anisotropic Eliashberg theory in PBEsol predicts that SrHg3 (space group P63/mmc, hexagonal) has a critical temperature within the anisotropic Migdal–Eliashberg formalism of 2.3 K.
anisotropic Eliashberg theory in PBEsol predicts that NaSn2Sb2 (space group R-3m) has a critical temperature within the anisotropic Migdal–Eliashberg formalism of 3.7 K.
anisotropic Eliashberg theory in PBEsol predicts that LiNbRu2 (space group Fm-3m, cubic) has a critical temperature within the anisotropic Migdal–Eliashberg formalism of 7.8 K.
anisotropic Eliashberg theory in PBEsol predicts that Ra2AuHg (space group Fm-3m) has a critical temperature within the anisotropic Migdal–Eliashberg formalism of 1.7 K.
anisotropic Eliashberg theory in PBEsol gives ScMg4 (space group R-3m, rhombohedral) a critical temperature within the anisotropic Migdal–Eliashberg formalism of 0.0 K.
anisotropic Eliashberg theory in PBEsol predicts that Zr6BiSb (space group Pm-3, cubic) has a critical temperature within the anisotropic Migdal–Eliashberg formalism of 12.2 K.
anisotropic Eliashberg theory in PBEsol gives LiSn2Se3 (space group Immm, orthorhombic) a critical temperature within the anisotropic Migdal–Eliashberg formalism of 7.9 K.
anisotropic Eliashberg theory in PBEsol gives CuSe (space group F-43m) a critical temperature within the anisotropic Migdal–Eliashberg formalism of 1.6 K.
anisotropic Eliashberg theory in PBEsol predicts that YTe2 (space group P4/nmm, tetragonal) has a critical temperature within the anisotropic Migdal–Eliashberg formalism of 1.0 K.
anisotropic Eliashberg theory in PBEsol predicts that rock-salt InSe (space group Fm-3m) has a critical temperature within the anisotropic Migdal–Eliashberg formalism of 8.2 K.
anisotropic Eliashberg theory in PBEsol predicts that CaZnSi (space group P63/mmc) has a critical temperature within the anisotropic Migdal–Eliashberg formalism of 0.0 K.
anisotropic Eliashberg theory in PBEsol gives A15 Mo3Ge (space group Pm-3n) a critical temperature within the anisotropic Migdal–Eliashberg formalism of 1.1 K. In the lab, it shows a superconducting temperature of 1.43 K (A15).
anisotropic Eliashberg theory in PBEsol predicts that Ti2SiC (space group P63/mmc) has a critical temperature within the anisotropic Migdal–Eliashberg formalism of 0.1 K.
anisotropic Eliashberg theory in PBEsol gives ThTl3 (space group Pm-3m, cubic) a critical temperature within the anisotropic Migdal–Eliashberg formalism of 0.2 K. When ThTl3 (Pm-3m) is measured, the superconducting temperature is 0.87 K.
anisotropic Eliashberg theory in PBEsol predicts that CrB-type CaSi has a critical temperature within the anisotropic Migdal–Eliashberg formalism of 0.0 K.
anisotropic Eliashberg theory in PBEsol gives ZrTiTlC (space group P-3m1, trigonal) a critical temperature within the anisotropic Migdal–Eliashberg formalism of 0.0 K.
anisotropic Eliashberg theory in PBEsol predicts that ThHfSn (space group P4/nmm, tetragonal) has a critical temperature within the anisotropic Migdal–Eliashberg formalism of 0.0 K.
anisotropic Eliashberg theory in PBEsol gives HfBeB (space group Pmmm) a critical temperature within the anisotropic Migdal–Eliashberg formalism of 1.4 K.
anisotropic Eliashberg theory in PBEsol predicts that YIrP (space group I41md, tetragonal) has a critical temperature within the anisotropic Migdal–Eliashberg formalism of 5.1 K.
anisotropic Eliashberg theory in PBEsol gives La2NBr (space group P63/mmc, hexagonal) a critical temperature within the anisotropic Migdal–Eliashberg formalism of 0.0 K.
anisotropic Eliashberg theory in PBEsol predicts that Sc3SnN (space group Pm-3m) has a critical temperature within the anisotropic Migdal–Eliashberg formalism of 0.5 K.
anisotropic Eliashberg theory in PBEsol gives ordered Li2Ge0.5Si0.5 (space group R3m, rhombohedral) a critical temperature within the anisotropic Migdal–Eliashberg formalism of 0.0 K.
anisotropic Eliashberg theory in PBEsol predicts that Li2IrN (space group Immm, orthorhombic) has a critical temperature within the anisotropic Migdal–Eliashberg formalism of 1.7 K.
anisotropic Eliashberg theory in PBEsol gives Ba2CuSi (space group P63/mmc, hexagonal) a critical temperature within the anisotropic Migdal–Eliashberg formalism of 2.4 K.